Relaxed structures from a DFT study of Sb on Bi's site in free-standing monolayer BiOCl

They can include metastable forms and reference structures, such as a clean host or a free molecule. Learned potentials proposed many of the starting structures, and made any amorphous part.

A slab (Bi49Cl50O50Sb, charge +2), relaxed in r2SCAN+rVV10:
150
Lattice="19.2536 0 0 0 19.2536 0 0 0 21" pbc="T T F"
Cl 3.831 3.83 7.844
Cl 15.422 15.421 7.844
Cl 11.562 0.009 7.871
Cl 15.436 0.003 7.868
Cl 7.717 3.843 7.855
Cl 11.586 3.836 7.884
Cl 15.456 3.797 7.864
Cl 19.25 3.815 7.868
Cl 3.842 7.717 7.855
Cl 7.706 7.706 7.87
Cl 11.574 7.68 7.874
Cl 15.421 7.667 7.885
Cl 19.245 7.69 7.871
Cl 11.548 11.544 7.87
Cl 15.413 11.534 7.855
Cl 0.009 11.561 7.871
Cl 3.835 11.584 7.884
Cl 7.681 11.572 7.873
Cl 0.003 15.435 7.868
Cl 7.671 15.417 7.883
Cl 11.537 15.41 7.854
Cl 3.799 15.455 7.863
Cl 3.818 19.248 7.868
Cl 7.693 19.245 7.87
Cl -0.001 19.252 7.852
Bi 1.968 1.97 9.147
Bi 17.286 17.286 9.146
Bi 5.818 1.947 9.214
Bi 9.638 1.925 9.232
Bi 17.271 1.985 9.172
Bi 1.946 5.819 9.215
Bi 5.788 5.788 9.222
Bi 9.634 5.777 9.23
Bi 13.47 5.785 9.237
Bi 1.927 9.637 9.232
Bi 5.778 9.633 9.23
Bi 9.628 9.627 9.234
Bi 13.477 9.621 9.23
Bi 17.327 9.617 9.233
Bi 17.308 13.436 9.214
Bi 5.785 13.469 9.236
Bi 9.621 13.477 9.229
Bi 13.467 13.467 9.222
Bi 1.985 17.271 9.169
Bi 9.617 17.328 9.231
Bi 13.437 17.308 9.214
Bi 13.472 1.904 9.251
Bi 17.351 5.783 9.252
Bi 1.903 13.471 9.25
Bi 5.783 17.351 9.25
O 1.833 0.028 10.5
O 5.775 0.018 10.518
O 9.627 0 10.506
O 0.03 1.832 10.501
O 3.851 1.914 10.466
O 7.71 1.924 10.497
O 11.56 1.92 10.511
O 15.445 1.888 10.513
O 1.915 3.849 10.467
O 5.797 3.848 10.47
O 13.509 3.834 10.52
O 17.366 3.808 10.514
O 9.634 3.851 10.506
O 15.421 5.745 10.52
O 0.019 5.773 10.52
O 3.849 5.797 10.471
O 7.706 5.78 10.495
O 11.567 5.764 10.505
O 1.924 7.709 10.498
O 5.78 7.705 10.495
O 9.634 7.699 10.503
O 13.491 7.687 10.506
O 17.335 7.694 10.512
O 0.001 9.626 10.507
O 3.851 9.634 10.506
O 7.699 9.634 10.503
O 11.555 9.619 10.503
O 15.404 9.619 10.506
O 13.474 11.547 10.495
O 17.331 11.544 10.498
O 1.92 11.56 10.511
O 5.764 11.566 10.505
O 9.62 11.554 10.502
O 3.834 13.509 10.518
O 7.689 13.489 10.504
O 11.549 13.473 10.495
O 15.405 13.456 10.47
O 19.236 13.48 10.519
O 1.888 15.445 10.511
O 5.747 15.419 10.518
O 9.621 15.403 10.505
O 13.457 15.405 10.47
O 17.339 15.404 10.466
O 7.695 17.333 10.51
O 11.545 17.33 10.497
O 15.404 17.339 10.467
O 3.81 17.365 10.51
O 19.224 17.421 10.5
O 13.481 19.236 10.519
O 17.421 19.224 10.501
Sb 0.001 0 11.334
Bi 15.38 3.875 11.746
Bi 3.874 15.381 11.743
Bi 7.718 0.007 11.782
Bi 3.893 0.076 11.773
Bi 11.543 3.848 11.783
Bi 0.076 3.895 11.775
Bi 3.854 3.854 11.768
Bi 7.705 3.863 11.758
Bi 0.007 7.72 11.783
Bi 3.865 7.704 11.758
Bi 7.706 7.705 11.771
Bi 11.552 7.703 11.773
Bi 15.406 7.713 11.784
Bi 3.849 11.543 11.783
Bi 11.548 11.549 11.771
Bi 19.248 11.536 11.782
Bi 7.703 11.551 11.772
Bi 15.39 11.552 11.758
Bi 7.712 15.406 11.783
Bi 11.551 15.39 11.757
Bi 15.402 15.402 11.768
Bi 19.179 15.361 11.773
Bi 11.536 19.247 11.782
Bi 15.36 19.18 11.773
Cl 5.742 1.911 13.126
Cl 9.634 1.925 13.141
Cl 13.519 1.882 13.144
Cl 2.089 2.084 13.123
Cl 1.912 5.738 13.127
Cl 13.522 5.732 13.137
Cl 17.373 5.73 13.146
Cl 5.775 5.775 13.126
Cl 9.637 5.766 13.132
Cl 1.926 9.634 13.141
Cl 5.766 9.637 13.131
Cl 9.627 9.626 13.131
Cl 13.488 9.614 13.132
Cl 17.33 9.618 13.142
Cl 1.883 13.521 13.143
Cl 5.734 13.52 13.136
Cl 9.618 13.486 13.131
Cl 13.478 13.476 13.125
Cl 17.341 13.512 13.126
Cl 17.167 17.163 13.125
Cl 9.62 17.329 13.14
Cl 13.513 17.341 13.126
Cl 5.736 17.37 13.143
Cl 18.076 1.177 13.156
Cl 1.182 18.069 13.153

A slab (Bi49Cl50O50Sb), relaxed in r2SCAN+rVV10:
150
Lattice="19.2536 0 0 0 19.2536 0 0 0 21" pbc="T T F"
Cl 0 19.251 7.834
Cl 3.825 -0.002 7.859
Cl 7.704 0.001 7.857
Cl 11.55 0.002 7.858
Cl 0 3.825 7.859
Cl 3.837 3.839 7.852
Cl 7.701 3.848 7.856
Cl 11.553 3.847 7.857
Cl 15.416 3.84 7.855
Cl -0.001 7.702 7.859
Cl 3.844 7.701 7.857
Cl 7.699 7.699 7.858
Cl 11.556 7.699 7.859
Cl 15.409 7.701 7.858
Cl 0 11.548 7.86
Cl 3.846 11.549 7.857
Cl 15.408 11.548 7.859
Cl 7.699 11.552 7.859
Cl 11.555 11.551 7.86
Cl 0 15.424 7.861
Cl 3.841 15.412 7.854
Cl 7.702 15.406 7.857
Cl 11.552 15.406 7.858
Cl 15.414 15.412 7.855
Cl 15.428 19.252 7.862
Bi 1.939 1.942 9.216
Bi 9.629 1.923 9.245
Bi 17.318 1.941 9.219
Bi 5.772 5.771 9.246
Bi 9.628 5.774 9.241
Bi 13.486 5.771 9.248
Bi 1.923 9.628 9.247
Bi 5.775 9.627 9.241
Bi 9.628 9.626 9.241
Bi 13.48 9.627 9.243
Bi 17.33 9.628 9.248
Bi 5.77 13.483 9.248
Bi 9.628 13.48 9.243
Bi 1.939 17.317 9.217
Bi 9.628 17.331 9.247
Bi 17.316 17.316 9.22
Bi 5.782 1.922 9.252
Bi 13.474 1.923 9.254
Bi 1.924 5.783 9.252
Bi 17.333 5.783 9.254
Bi 1.923 13.473 9.255
Bi 13.486 13.484 9.251
Bi 17.334 13.475 9.257
Bi 5.781 17.331 9.253
Bi 13.476 17.333 9.257
O 1.867 -0.001 10.509
O 5.773 0.001 10.52
O 9.627 0.001 10.513
O 13.481 0.001 10.524
O 17.388 -0.001 10.512
O 0.001 1.866 10.51
O 3.839 1.913 10.499
O 7.702 1.923 10.511
O 11.551 1.923 10.512
O 15.416 1.913 10.503
O 1.912 3.839 10.5
O 5.777 3.843 10.503
O 13.476 3.842 10.506
O 17.342 3.839 10.502
O 9.627 3.852 10.51
O 0 5.772 10.523
O 3.842 5.777 10.504
O 7.699 5.774 10.506
O 11.556 5.774 10.508
O 15.412 5.778 10.506
O 1.922 7.702 10.513
O 5.774 7.698 10.507
O 9.627 7.699 10.507
O 13.481 7.698 10.509
O 17.332 7.702 10.514
O 0.001 9.626 10.516
O 3.851 9.626 10.511
O 7.7 9.626 10.506
O 11.554 9.626 10.507
O 15.404 9.626 10.513
O 1.923 11.55 10.514
O 5.774 11.553 10.508
O 9.627 11.552 10.508
O 13.48 11.553 10.51
O 17.332 11.55 10.516
O 0.001 13.48 10.525
O 3.843 13.475 10.506
O 7.699 13.478 10.509
O 11.555 13.478 10.51
O 15.411 13.475 10.509
O 1.913 15.414 10.503
O 5.778 15.411 10.505
O 9.627 15.402 10.511
O 13.476 15.411 10.508
O 17.342 15.414 10.505
O 3.84 17.341 10.501
O 7.702 17.331 10.512
O 11.551 17.332 10.514
O 15.415 17.34 10.504
O 0.001 17.387 10.513
Sb 0.002 0 11.576
Bi 3.828 0.002 11.79
Bi 7.7 0.001 11.779
Bi 11.554 0 11.781
Bi 15.428 0.004 11.794
Bi 0.003 3.831 11.791
Bi 3.835 3.834 11.785
Bi 15.423 3.834 11.788
Bi 7.7 3.853 11.772
Bi 11.556 3.854 11.773
Bi 0.002 7.702 11.782
Bi 3.854 7.699 11.773
Bi 7.702 7.7 11.772
Bi 11.553 7.701 11.773
Bi 15.401 7.699 11.775
Bi 0.001 11.553 11.783
Bi 3.854 11.554 11.774
Bi 7.702 11.551 11.773
Bi 11.553 11.552 11.774
Bi 15.402 11.555 11.776
Bi 0.003 15.426 11.794
Bi 3.834 15.421 11.787
Bi 7.699 15.4 11.773
Bi 11.556 15.401 11.775
Bi 15.422 15.423 11.79
Cl 5.759 1.92 13.156
Cl 9.625 1.93 13.163
Cl 13.494 1.92 13.158
Cl 1.997 1.994 13.158
Cl 17.255 1.994 13.16
Cl 1.917 5.757 13.157
Cl 5.774 5.775 13.158
Cl 9.627 5.778 13.158
Cl 13.478 5.775 13.159
Cl 17.335 5.757 13.157
Cl 1.928 9.623 13.165
Cl 5.777 9.624 13.159
Cl 9.626 9.624 13.159
Cl 13.477 9.624 13.16
Cl 17.329 9.624 13.166
Cl 1.918 13.492 13.159
Cl 5.775 13.476 13.16
Cl 9.625 13.473 13.16
Cl 13.476 13.475 13.162
Cl 17.335 13.491 13.16
Cl 1.996 17.257 13.162
Cl 5.759 17.336 13.157
Cl 9.625 17.327 13.164
Cl 13.492 17.335 13.159
Cl 17.257 17.258 13.163

A slab (Bi49Cl50O50Sb, charge +1, net moment 1 μB), relaxed in r2SCAN+rVV10:
150
Lattice="19.2536 0 0 0 19.2536 0 0 0 21" pbc="T T F"
Cl 0 19.245 7.822
Cl 7.706 0 7.882
Cl 11.549 0.002 7.883
Cl -0.001 3.83 7.86
Cl 3.831 3.83 7.861
Cl 11.555 3.849 7.893
Cl 15.422 3.829 7.861
Cl 7.7 3.85 7.892
Cl 0 7.703 7.883
Cl 3.848 7.698 7.892
Cl 7.697 7.696 7.903
Cl 11.558 7.696 7.903
Cl 15.406 7.699 7.893
Cl 0.002 11.549 7.883
Cl 3.85 11.552 7.893
Cl 7.697 11.554 7.903
Cl 11.556 11.553 7.904
Cl 15.405 11.551 7.893
Cl 0 15.418 7.862
Cl 3.833 15.421 7.862
Cl 7.701 15.402 7.893
Cl 11.554 15.404 7.893
Cl 15.42 15.42 7.862
Cl 15.419 19.25 7.861
Cl 3.835 19.25 7.861
Bi 1.963 1.966 9.169
Bi 17.29 1.966 9.17
Bi 1.964 17.293 9.171
Bi 17.292 17.295 9.171
Bi 5.794 1.917 9.256
Bi 9.629 1.924 9.267
Bi 13.462 1.916 9.258
Bi 1.92 5.797 9.256
Bi 5.778 5.776 9.268
Bi 9.628 5.771 9.27
Bi 13.479 5.776 9.27
Bi 17.336 5.796 9.256
Bi 1.926 9.63 9.266
Bi 5.774 9.628 9.27
Bi 9.628 9.627 9.277
Bi 13.48 9.628 9.271
Bi 17.327 9.63 9.267
Bi 1.918 13.463 9.259
Bi 5.776 13.479 9.271
Bi 9.627 13.48 9.271
Bi 13.48 13.479 9.271
Bi 17.338 13.464 9.258
Bi 5.792 17.335 9.258
Bi 9.627 17.327 9.268
Bi 13.463 17.334 9.258
O 1.843 -0.002 10.479
O 5.779 0 10.527
O 9.627 0 10.534
O 13.475 -0.001 10.528
O 0 1.842 10.474
O 3.829 1.903 10.487
O 7.7 1.924 10.531
O 11.554 1.924 10.531
O 15.426 1.901 10.488
O 1.903 3.828 10.485
O 5.763 3.836 10.527
O 13.493 3.836 10.528
O 17.351 3.827 10.486
O 9.627 3.85 10.541
O 0 5.778 10.526
O 3.836 5.762 10.527
O 7.694 5.768 10.536
O 11.561 5.768 10.537
O 15.418 5.762 10.528
O 1.924 7.7 10.53
O 5.769 7.693 10.536
O 9.627 7.697 10.544
O 13.486 7.693 10.537
O 17.329 7.7 10.531
O 0.001 9.628 10.534
O 3.85 9.627 10.54
O 7.698 9.626 10.543
O 11.556 9.626 10.544
O 15.404 9.627 10.541
O 1.925 11.553 10.532
O 5.769 11.559 10.537
O 9.627 11.555 10.544
O 13.485 11.559 10.538
O 17.33 11.553 10.532
O 0 13.476 10.528
O 3.837 13.491 10.529
O 7.695 13.484 10.538
O 11.56 13.483 10.538
O 15.417 13.49 10.529
O 1.903 15.425 10.489
O 5.764 15.416 10.528
O 9.627 15.403 10.542
O 13.49 15.416 10.528
O 17.351 15.424 10.489
O 3.83 17.349 10.488
O 7.701 17.329 10.532
O 11.553 17.329 10.533
O 15.424 17.349 10.487
O 0 17.411 10.483
O 17.41 19.251 10.479
Sb 0 0.006 11.416
Bi 3.835 0.003 11.788
Bi 7.7 0 11.801
Bi 15.417 0.001 11.789
Bi 0.003 3.843 11.786
Bi 3.836 3.836 11.772
Bi 7.699 3.849 11.801
Bi 11.556 3.849 11.802
Bi 15.42 3.837 11.773
Bi 0.001 7.706 11.8
Bi 3.851 7.7 11.8
Bi 7.701 7.699 11.806
Bi 11.554 7.699 11.806
Bi 15.404 7.701 11.802
Bi 0 11.556 11.801
Bi 3.851 11.557 11.802
Bi 7.701 11.554 11.807
Bi 11.555 11.554 11.807
Bi 15.404 11.558 11.802
Bi 0.002 15.424 11.79
Bi 3.834 15.422 11.776
Bi 7.699 15.404 11.802
Bi 11.558 15.403 11.802
Bi 15.424 15.423 11.777
Bi 11.553 19.251 11.801
Cl 1.848 1.844 13.095
Cl 17.417 1.833 13.093
Cl 1.857 17.395 13.101
Cl 17.389 17.388 13.101
Cl 5.725 1.899 13.157
Cl 9.626 1.928 13.175
Cl 13.529 1.899 13.157
Cl 1.896 5.721 13.156
Cl 5.747 5.748 13.165
Cl 13.507 5.747 13.166
Cl 17.356 5.721 13.157
Cl 9.626 5.766 13.175
Cl 1.926 9.622 13.174
Cl 5.765 9.623 13.175
Cl 9.626 9.624 13.178
Cl 13.488 9.623 13.175
Cl 17.33 9.622 13.176
Cl 1.9 13.524 13.158
Cl 5.75 13.502 13.167
Cl 9.626 13.484 13.176
Cl 13.499 13.499 13.168
Cl 17.35 13.523 13.159
Cl 9.626 17.328 13.176
Cl 5.728 17.354 13.158
Cl 13.523 17.354 13.159

A slab (Bi49Cl50O50Sb, charge +1, net moment 1 μB), relaxed in HSE06:
150
Lattice="19.2772 0 0 0 19.2772 0 0 0 21" pbc="T T F"
Cl 0 19.27 7.817
Cl 3.84 -0.002 7.859
Cl 7.716 0 7.884
Cl 11.559 0.002 7.884
Cl 3.832 3.833 7.858
Cl 15.444 3.831 7.857
Cl 19.275 3.837 7.857
Cl 7.711 3.858 7.893
Cl 11.565 3.857 7.894
Cl -0.001 7.715 7.884
Cl 3.854 7.711 7.893
Cl 7.706 7.707 7.904
Cl 11.57 7.707 7.904
Cl 15.421 7.712 7.893
Cl 0.001 11.56 7.884
Cl 3.856 11.564 7.893
Cl 7.707 11.568 7.904
Cl 11.568 11.568 7.903
Cl 15.421 11.563 7.893
Cl -0.001 15.437 7.861
Cl 3.834 15.444 7.86
Cl 7.712 15.42 7.893
Cl 11.564 15.42 7.892
Cl 15.44 15.441 7.86
Cl 15.437 19.274 7.858
Bi 1.971 1.976 9.174
Bi 17.305 1.976 9.174
Bi 1.971 17.309 9.177
Bi 17.309 17.312 9.177
Bi 5.801 1.92 9.269
Bi 9.64 1.926 9.278
Bi 13.478 1.918 9.27
Bi 1.923 5.806 9.268
Bi 5.786 5.785 9.28
Bi 9.64 5.779 9.279
Bi 13.493 5.785 9.281
Bi 17.358 5.804 9.269
Bi 1.927 9.643 9.277
Bi 5.781 9.641 9.279
Bi 9.639 9.64 9.287
Bi 13.496 9.641 9.279
Bi 17.348 9.642 9.277
Bi 1.919 13.48 9.271
Bi 5.783 13.496 9.281
Bi 9.638 13.498 9.279
Bi 13.495 13.496 9.281
Bi 17.359 13.481 9.271
Bi 9.638 17.349 9.277
Bi 5.799 17.358 9.27
Bi 13.478 17.356 9.269
O 1.839 0 10.477
O 5.787 0 10.53
O 9.639 0 10.537
O 13.491 0 10.531
O 0 1.84 10.47
O 3.833 1.905 10.487
O 7.709 1.928 10.535
O 11.568 1.927 10.535
O 15.445 1.904 10.488
O 1.905 3.834 10.486
O 5.77 3.842 10.529
O 13.509 3.841 10.531
O 17.372 3.833 10.486
O 9.639 3.856 10.544
O -0.001 5.787 10.529
O 3.84 5.771 10.529
O 7.703 5.776 10.539
O 11.575 5.776 10.539
O 15.436 5.77 10.53
O 1.927 7.71 10.534
O 5.776 7.703 10.539
O 9.639 7.707 10.547
O 13.502 7.703 10.539
O 17.35 7.711 10.534
O 0 9.64 10.538
O 3.856 9.639 10.544
O 7.707 9.638 10.546
O 11.57 9.638 10.546
O 15.421 9.639 10.544
O 1.928 11.568 10.535
O 5.777 11.574 10.54
O 9.638 11.569 10.546
O 13.5 11.574 10.54
O 17.351 11.569 10.535
O 0 13.491 10.531
O 3.841 13.507 10.531
O 7.703 13.501 10.54
O 11.573 13.5 10.54
O 15.436 13.506 10.53
O 1.905 15.445 10.49
O 5.771 15.436 10.53
O 9.639 15.421 10.544
O 13.505 15.436 10.529
O 17.372 15.444 10.49
O -0.001 17.439 10.483
O 3.834 17.372 10.488
O 7.71 17.35 10.535
O 11.567 17.351 10.535
O 15.443 17.371 10.488
O 17.438 19.275 10.476
Sb -0.001 0.011 11.379
Bi 3.839 0.003 11.787
Bi 7.71 0 11.795
Bi 15.435 0 11.788
Bi 0.004 3.85 11.784
Bi 3.841 3.842 11.768
Bi 15.439 3.843 11.767
Bi 7.71 3.856 11.795
Bi 11.57 3.855 11.795
Bi 0 7.717 11.795
Bi 3.858 7.712 11.794
Bi 7.712 7.711 11.8
Bi 11.567 7.711 11.8
Bi 15.42 7.713 11.795
Bi 0 11.572 11.796
Bi 3.857 11.572 11.796
Bi 7.711 11.568 11.801
Bi 11.568 11.569 11.801
Bi 15.421 11.573 11.795
Bi 0.003 15.445 11.791
Bi 3.839 15.442 11.772
Bi 7.709 15.421 11.796
Bi 11.571 15.42 11.795
Bi 15.445 15.442 11.772
Bi 11.567 19.275 11.796
Cl 1.854 1.848 13.095
Cl 17.44 1.831 13.093
Cl 1.864 17.408 13.102
Cl 17.405 17.399 13.101
Cl 5.726 1.896 13.163
Cl 9.638 1.931 13.18
Cl 13.552 1.895 13.163
Cl 1.893 5.721 13.162
Cl 17.382 5.722 13.163
Cl 5.754 5.755 13.171
Cl 9.639 5.773 13.179
Cl 13.524 5.753 13.171
Cl 1.929 9.635 13.18
Cl 5.773 9.636 13.179
Cl 9.638 9.636 13.183
Cl 13.505 9.636 13.179
Cl 17.349 9.635 13.18
Cl 1.898 13.547 13.164
Cl 5.758 13.519 13.172
Cl 9.638 13.502 13.18
Cl 13.517 13.516 13.172
Cl 17.377 13.547 13.163
Cl 9.638 17.35 13.18
Cl 5.729 17.379 13.163
Cl 13.547 17.381 13.163

A slab (Bi49Cl50O50Sb), relaxed in HSE06:
150
Lattice="19.2772 0 0 0 19.2772 0 0 0 21" pbc="T T F"
Cl 0 19.274 7.83
Cl 3.828 0 7.859
Cl 7.713 0.001 7.859
Cl 11.563 0 7.859
Cl 15.449 -0.002 7.858
Cl 3.84 3.842 7.853
Cl 15.434 3.841 7.853
Cl 19.275 3.826 7.858
Cl 7.711 3.852 7.857
Cl 11.565 3.851 7.858
Cl 0 7.712 7.859
Cl 3.849 7.711 7.857
Cl 7.709 7.709 7.86
Cl 11.568 7.709 7.86
Cl 15.427 7.712 7.858
Cl 0.001 11.564 7.859
Cl 3.85 11.565 7.858
Cl 7.709 11.567 7.86
Cl 11.568 11.566 7.86
Cl 15.427 11.564 7.858
Cl -0.001 15.447 7.859
Cl 3.843 15.434 7.854
Cl 7.712 15.426 7.858
Cl 11.564 15.426 7.858
Cl 15.433 15.433 7.854
Bi 1.942 1.944 9.224
Bi 17.337 1.944 9.224
Bi 1.942 17.338 9.224
Bi 17.337 17.339 9.225
Bi 5.79 1.925 9.264
Bi 9.64 1.925 9.257
Bi 13.49 1.926 9.265
Bi 1.927 5.792 9.264
Bi 5.778 5.777 9.261
Bi 9.64 5.781 9.253
Bi 13.502 5.777 9.261
Bi 17.354 5.791 9.265
Bi 1.926 9.641 9.257
Bi 5.782 9.639 9.253
Bi 9.639 9.639 9.254
Bi 13.496 9.64 9.253
Bi 17.351 9.64 9.257
Bi 1.926 13.49 9.265
Bi 5.777 13.501 9.261
Bi 9.64 13.497 9.254
Bi 13.502 13.502 9.261
Bi 17.354 13.491 9.265
Bi 5.789 17.352 9.265
Bi 9.64 17.352 9.257
Bi 13.49 17.353 9.265
O 1.866 0 10.51
O 5.78 0.001 10.524
O 9.639 0.001 10.516
O 13.497 0.001 10.525
O 17.412 -0.001 10.511
O 0 1.865 10.51
O 3.843 1.914 10.503
O 7.712 1.925 10.515
O 11.566 1.925 10.515
O 15.435 1.914 10.503
O 1.914 3.842 10.503
O 5.786 3.846 10.507
O 13.492 3.846 10.508
O 17.363 3.842 10.503
O 9.639 3.856 10.514
O 0 5.78 10.525
O 3.846 5.786 10.507
O 7.708 5.781 10.511
O 11.57 5.782 10.512
O 15.432 5.786 10.508
O 1.924 7.712 10.515
O 5.781 7.708 10.512
O 9.639 7.709 10.511
O 13.497 7.708 10.512
O 17.354 7.712 10.515
O 0.001 9.639 10.517
O 3.856 9.639 10.514
O 7.709 9.638 10.511
O 11.568 9.638 10.511
O 15.422 9.639 10.514
O 1.925 11.566 10.515
O 5.781 11.569 10.512
O 9.639 11.567 10.511
O 13.496 11.569 10.512
O 17.354 11.566 10.516
O 0.001 13.498 10.525
O 3.847 13.491 10.508
O 7.708 13.496 10.512
O 11.569 13.496 10.512
O 15.431 13.491 10.508
O 1.915 15.435 10.504
O 5.787 15.431 10.507
O 9.639 15.421 10.514
O 13.491 15.431 10.508
O 17.363 15.435 10.504
O 0.001 17.412 10.511
O 3.843 17.363 10.503
O 7.712 17.353 10.516
O 11.565 17.353 10.516
O 15.434 17.363 10.504
Sb 0.001 0.004 11.562
Bi 3.834 0.002 11.784
Bi 7.711 0 11.775
Bi 11.568 0 11.776
Bi 15.444 0.003 11.785
Bi 0.003 3.839 11.785
Bi 3.835 3.835 11.784
Bi 15.447 3.835 11.785
Bi 7.709 3.858 11.768
Bi 11.571 3.859 11.768
Bi 0.001 7.713 11.775
Bi 3.86 7.709 11.768
Bi 7.712 7.711 11.769
Bi 11.567 7.711 11.769
Bi 15.419 7.709 11.768
Bi 0 11.569 11.775
Bi 3.859 11.571 11.768
Bi 7.712 11.567 11.769
Bi 11.567 11.567 11.769
Bi 15.419 11.572 11.768
Bi 0.004 15.446 11.785
Bi 3.835 15.445 11.785
Bi 7.708 15.419 11.768
Bi 11.572 15.42 11.768
Bi 15.448 15.446 11.785
Cl 5.763 1.92 13.162
Cl 9.637 1.929 13.169
Cl 13.513 1.919 13.162
Cl 2.009 2.007 13.166
Cl 17.267 2.006 13.166
Cl 1.918 5.76 13.162
Cl 5.782 5.784 13.165
Cl 9.638 5.785 13.165
Cl 13.493 5.783 13.165
Cl 17.357 5.761 13.162
Cl 1.928 9.637 13.17
Cl 5.784 9.637 13.165
Cl 9.638 9.637 13.165
Cl 13.493 9.637 13.165
Cl 17.35 9.637 13.17
Cl 1.92 13.513 13.162
Cl 5.784 13.493 13.164
Cl 9.637 13.491 13.165
Cl 13.491 13.491 13.164
Cl 17.355 13.512 13.162
Cl 2.008 17.267 13.167
Cl 9.637 17.35 13.17
Cl 17.268 17.268 13.167
Cl 5.764 17.357 13.162
Cl 13.511 17.358 13.162

A slab (Bi49Cl50O50Sb, charge -1, net moment 1 μB), relaxed in r2SCAN+rVV10:
150
Lattice="19.2536 0 0 0 19.2536 0 0 0 21" pbc="T T F"
Cl -0.001 0 7.821
Cl 3.828 -0.002 7.849
Cl 15.426 -0.001 7.849
Cl 0 3.827 7.849
Cl 3.842 3.835 7.843
Cl 7.704 3.842 7.848
Cl 11.553 3.844 7.848
Cl 15.415 3.839 7.843
Cl 0.004 7.7 7.849
Cl 3.85 7.699 7.848
Cl 7.702 7.697 7.85
Cl 11.556 7.698 7.85
Cl 15.41 7.701 7.848
Cl 0.003 11.549 7.849
Cl 3.849 11.55 7.848
Cl 15.412 11.549 7.848
Cl 7.702 11.552 7.85
Cl 0 15.425 7.849
Cl 3.84 15.413 7.844
Cl 7.704 15.405 7.848
Cl 11.554 15.404 7.848
Cl 15.417 15.412 7.843
Cl 7.704 19.251 7.849
Cl 11.553 19.251 7.849
Cl 11.557 11.552 7.85
Bi 1.944 1.935 9.222
Bi 17.32 1.935 9.221
Bi 9.631 5.772 9.248
Bi 5.777 9.625 9.248
Bi 9.63 9.624 9.248
Bi 13.483 9.623 9.248
Bi 9.63 13.477 9.248
Bi 1.943 17.313 9.223
Bi 17.32 17.311 9.222
Bi 5.785 1.92 9.258
Bi 9.632 1.921 9.251
Bi 13.479 1.918 9.258
Bi 1.924 5.778 9.258
Bi 5.774 5.769 9.253
Bi 13.488 5.767 9.253
Bi 17.337 5.776 9.258
Bi 1.926 9.625 9.251
Bi 17.333 9.624 9.252
Bi 1.924 13.471 9.258
Bi 5.774 13.481 9.254
Bi 13.486 13.481 9.253
Bi 17.336 13.471 9.258
Bi 5.784 17.331 9.259
Bi 9.631 17.328 9.251
Bi 13.478 17.33 9.258
O 0.002 1.864 10.51
O 3.841 1.911 10.503
O 7.705 1.92 10.515
O 11.555 1.92 10.515
O 15.418 1.91 10.504
O 1.915 3.837 10.503
O 5.78 3.84 10.508
O 9.63 3.848 10.514
O 13.479 3.841 10.508
O 17.344 3.836 10.503
O 0.003 5.77 10.525
O 3.846 5.775 10.507
O 7.702 5.772 10.511
O 11.558 5.772 10.511
O 15.414 5.775 10.508
O 1.925 7.699 10.515
O 5.777 7.696 10.511
O 9.63 7.698 10.511
O 13.482 7.696 10.511
O 17.334 7.699 10.515
O 0.003 9.624 10.517
O 3.853 9.625 10.514
O 7.703 9.625 10.511
O 11.556 9.624 10.511
O 15.406 9.624 10.514
O 1.925 11.549 10.515
O 17.334 11.549 10.515
O 5.777 11.552 10.511
O 9.63 11.551 10.511
O 13.482 11.552 10.511
O 0.003 13.479 10.525
O 3.845 13.474 10.508
O 7.702 13.477 10.511
O 11.558 13.477 10.511
O 15.414 13.474 10.508
O 1.915 15.413 10.504
O 5.78 15.409 10.508
O 9.63 15.401 10.514
O 13.479 15.408 10.507
O 17.343 15.413 10.503
O 3.841 17.339 10.503
O 7.705 17.329 10.515
O 11.555 17.329 10.515
O 15.418 17.339 10.504
O 0.003 17.385 10.511
O 1.869 19.252 10.511
O 5.775 19.251 10.525
O 9.63 19.251 10.516
O 13.484 19.251 10.525
O 17.39 19.251 10.51
Sb 0.003 -0.001 11.576
Bi 3.832 -0.001 11.791
Bi 7.705 -0.001 11.78
Bi 0.006 3.824 11.79
Bi 3.84 3.834 11.785
Bi 11.56 3.85 11.774
Bi 15.424 3.831 11.785
Bi 7.703 3.852 11.773
Bi 0.003 7.698 11.781
Bi 3.855 7.697 11.773
Bi 7.705 7.7 11.774
Bi 11.556 7.698 11.774
Bi 15.405 7.695 11.774
Bi 11.555 11.55 11.774
Bi 0.002 11.551 11.78
Bi 3.855 11.553 11.774
Bi 7.704 11.551 11.774
Bi 15.403 11.552 11.774
Bi 0.004 15.425 11.791
Bi 3.839 15.417 11.786
Bi 7.702 15.399 11.774
Bi 11.559 15.399 11.773
Bi 15.423 15.415 11.785
Bi 15.432 19.249 11.79
Bi 11.558 19.251 11.781
Cl 5.761 1.915 13.171
Cl 9.627 1.925 13.179
Cl 13.492 1.918 13.171
Cl 1.994 1.991 13.172
Cl 17.262 1.991 13.173
Cl 1.922 5.758 13.171
Cl 5.778 5.772 13.174
Cl 9.628 5.775 13.174
Cl 13.478 5.776 13.174
Cl 17.336 5.761 13.171
Cl 1.932 9.624 13.179
Cl 5.78 9.624 13.174
Cl 9.629 9.625 13.174
Cl 13.479 9.626 13.174
Cl 17.33 9.625 13.179
Cl 1.923 13.491 13.171
Cl 5.78 13.474 13.174
Cl 9.629 13.474 13.174
Cl 13.481 13.475 13.174
Cl 17.338 13.491 13.171
Cl 1.996 17.257 13.172
Cl 5.762 17.33 13.171
Cl 9.628 17.323 13.179
Cl 13.494 17.332 13.171
Cl 17.262 17.26 13.173
